transition-state theory with Eckart tunneling on PBE0-D3(BJ)//ωB97X-D3(BJ) run on homogeneous gas-phase silylation step TiF4 + SiHCl3 → Ti(SiCl3)F3 + HF (remark: not checked against measurements) finished: log10(k∞/cm³ molecule⁻¹ s⁻¹) at 100 °C = -42.3, log10(k∞/cm³ molecule⁻¹ s⁻¹) at 200 °C = -36.3, log10(k∞/cm³ molecule⁻¹ s⁻¹) at 300 °C = -32.4, log10(k∞/cm³ molecule⁻¹ s⁻¹) at 400 °C = -29.7
HSE06 on r²SCAN geometries run on a-InGaZnO4 obtained at a quenching rate of 3 K ps⁻¹, O atom (bonded to 2 Ga and 2 Zn; 3.43 Å from the defect) at interstitial H (charge -1; as a hydroxyl; nearest metals Ga at 2.4 Å, Ga at 2.5 Å, Zn at 2.5 Å, Ga at 2.6 Å and In at 2.7 Å) (remark: such values missed their lab check; a learned potential made the glass; metals trap two of the electrons, and in HSE06 such forms are almost never as stable as charge +1; includes a lasting rearrangement of the glass; the sign means little, as η is near 1) finished: ¹⁷O C_Q = 2.59 MHz